Computed values

Task: estimate the DFT-PBEsol result for the band of the Mo-O stretch of O bonded to Mo and W (one mode per cell) at the reacting site after the step MoOCl4 → MoOCl3* + Cl* on bare W(110) (1.1 nm² cell) (remark: the product may have lower forms).
Answer: mean internuclear distance r of the bonds taking part in the stretch 1.945 Å